[HSE06+D3] tetragonal Al2CTe [I-42d]: formation energy = -0.24 eV atom⁻¹
[r²SCAN] trigonal ScMg2 [P-3m1]: formation energy = 0.00 eV atom⁻¹